With PBEsol on HSE06 geometries, we obtain for the (Zr_Hf + Ti_Hf) complex in HfO2 (#29) (charge -1, spin 1/2, about C1 symmetry, nucleus: Zr with 7 O at 2.04 to 2.30 Å, part of the defect, 3.73 Å from the atom with the most spin) (remark: hardly checked against measurements for such a metal; the isotropic part is numerically unsure by about 3 MHz; the electron may be partly the host's own; the isotropic part lacks core polarization) an isotropic ⁹¹Zr hyperfine coupling a of 4.65 MHz. Calculations on a C atom (in a molecule with no bond to the surface; bonded to 2 O and C) of intact adsorbed acetic acid on silanol-terminated α-quartz SiO2(0001) slab (geminal SiOH: 9.7 nm⁻²) (surface coverage 0.70 nm⁻²) with HSE06 ΔSCF on r²SCAN+rVV10 geometries (remark: its lab check passed, but had no case like this; less sure, as electrons probably drifted into a level that the hole pulls down) yield a core-level C 1s binding energy (from the vacuum level of the adsorbate-free surface, calibrated to one measured line) of 295.87 eV. With r2SCAN meta-GGA, we obtain for defect complex of an oxygen vacancy and an added hydrogen atom near the a-Al2O3/a-InGa3Zn2O8 heterointerface (d_int = 2.0 Å (in a-Al2O3, from interface #1)) (remark: one site in one model; the defect moves or rebonds away from this site; an unsure charge correction; a lower structure may be missing; the passivant doesn't stay bonded at the defect; includes a wider rearrangement of the stack; not checked against measurements) a passivation reaction energy (negative if exothermic) exchanging atoms with H2 molecules (Fermi level at mid-gap of amorphous InGa3Zn2O8) of -1.55 eV. Calculations on an O atom (bonded to 2 In and 1 Ga; 3.10 Å from the defect) at an O vacancy with one H 2.4 Å away (charge -1; as H on metal; the missing O was bonded to 1 Ga and 2 Zn; the metals nearest to the vacant site are Zn at 1.5 Å, Ga at 1.6 Å, Zn at 1.6 Å, Zn at 3.5 Å and Ga at 3.6 Å) in amorphous InGaZnO4 with a low mass density of 5.24 g cm⁻³ with r2SCAN meta-GGA (remark: not checked against measurements; a learned potential made the glass; metals trap two of the electrons, and in HSE06 such forms are almost never as stable as charge +1; without the cell's charged background, about 0.2 eV higher per unit of positive charge; with the core hole its sign may differ) yield an initial-state O 1s binding-energy shift (relative to its element's mean in the defect-free film) of -0.59 eV and an initial-state O 1s binding-energy shift (relative to the same atom without the defect) of -0.15 eV. With r²SCAN+rVV10//rev-vdW-DF2, we obtain for CO2 adsorbed on Si-terminated tetragonal MoSi2(112) precovered with 12.1 O per nm² (1.24 nm² cell) (remark: the same calculation in rev-vdW-DF2 missed its lab check on clean surfaces; the surface itself rearranges; the layer rearranges into a higher form than its reference, and a lower one may exist; the layer has a lower arrangement that the search missed; may include a further rebuilding of the surface) an adsorption energy (negative if bound) of -0.90 eV and a change in adsorption energy from the clean surface (positive if weaker) of 0.02 eV. With ωB97M-V/SMD//B3LYP-D4, we obtain for the aqueous cleavage of the Si-O bond of SiF3-OSiH3 (a cluster model of SiO2) by OH⁻ (no further explicit waters, etchant at 1 mol/L, associative path) (remark: this method missed its lab check; with so few waters the barrier may be far off) a gas-phase electronic part of the Gibbs energy barrier at 25 °C of 68.4 kJ/mol, a continuum solvation part of the Gibbs energy barrier at 25 °C of 32.0 kJ/mol, a zero-point part of the Gibbs energy barrier at 25 °C of -6.6 kJ/mol, a thermal enthalpy part of the Gibbs energy barrier at 25 °C of -0.2 kJ/mol and an entropic (-TΔS) part of the Gibbs energy barrier at 25 °C of -0.9 kJ/mol. With LAK on r²SCAN geometries, we obtain for a Ga atom (bonded to 4 O; to 5 O without the defect; 2.29 Å from the defect) at an O vacancy (charge 0; the missing O was bonded to 3 Ga; nearest metals Ga at 1.4 Å, Ga at 1.6 Å, Ga at 2.3 Å, Ga at 3.1 Å and Ga at 3.6 Å) in Ga2O3 in the amorphous phase (remark: such values missed their lab check; a learned potential made the glass) a quadrupole coupling C_Q of ⁷¹Ga of 19.2 MHz. Calculations on the W-C pair (W on Ru's site and interstitial C) in Ru (P63/mmc) (96-site supercell, 2.07 Å apart, sharing 4 host neighbours, C beside 5 Ru) with PBEsol on rescaled r²SCAN geometries (remark: not checked against measurements) yield a binding energy (positive if they attract) of 0.135 eV.